{"compound": "non-crystalline In–Ga–Zn oxide with [In]:[Ga]:[Zn] = 1:1:2", "system": "O atom (bonded to 1 Ga and 2 Zn; 2.98 Å from the defect) at an O vacancy holding one H (charge +1; as H on metal; the missing O was bonded to 2 Ga and 1 Zn; nearest metals Ga at 1.8 Å, Ga at 2.1 Å, Ga at 3.2 Å, Zn at 3.4 Å and Zn at 3.4 Å)", "method": "DFT (r2SCAN)", "remark": "such values missed their lab check; a learned potential made the glass; includes a lasting rearrangement of the glass; the sign means little, as η is near 1", "¹⁷O quadrupole coupling C_Q (eQV_zz/h) [MHz]": -4.39, "EFG asymmetry parameter η": 0.98}
{"compound": "amorphous InGaZnO4 quenched at 3 K/ps", "system": "O atom (bonded to 1 In, 1 Ga and 2 Zn; 2.99 Å from the defect) at an O vacancy holding one H (charge -1; as H on metal; the missing O was bonded to 1 Ga and 3 Zn; nearest metals Zn at 2.0 Å, Ga at 2.0 Å, In at 2.1 Å, Zn at 2.8 Å and Ga at 2.9 Å)", "method": "LAK on r2SCAN geometries", "remark": "such values missed their lab check; a learned potential made the glass; metals trap two of the electrons, and in HSE06 such forms are almost never as stable as charge +1", "¹⁷O quadrupole coupling C_Q (eQV_zz/h) [MHz]": -1.74}
{"compound": "amorphous Ga-Zn-O with Ga:Zn = 2:1", "system": "O atom (bonded to 1 Ga and 3 Zn; 3.99 Å from the defect) at an O vacancy holding one H (charge +1; as H on metal; the missing O was bonded to 2 Ga and 2 Zn; nearest metals Ga at 1.8 Å, Zn at 2.1 Å, Ga at 2.4 Å, Zn at 2.6 Å and Ga at 3.4 Å)", "method": "HSE06 on r2SCAN geometries", "remark": "such values missed their lab check; a learned potential made the glass", "¹⁷O quadrupole coupling C_Q (eQV_zz/h) [MHz]": -4.35}
{"compound": "amorphous In-Zn-O with In:Zn = 1:5", "system": "O atom (bonded to 4 Zn; 3.04 Å from the defect) at an O vacancy holding two H (charge +2; as one H on metal and a hydroxyl; the missing O was bonded to 1 In and 3 Zn; nearest metals Zn at 1.9 Å, Zn at 2.2 Å, In at 2.3 Å, Zn at 2.8 Å and Zn at 3.1 Å)", "method": "DFT (r2SCAN)", "remark": "such values missed their lab check; a learned potential made the glass", "¹⁷O quadrupole coupling C_Q (eQV_zz/h) [MHz]": 2.41, "EFG asymmetry parameter η": 0.75}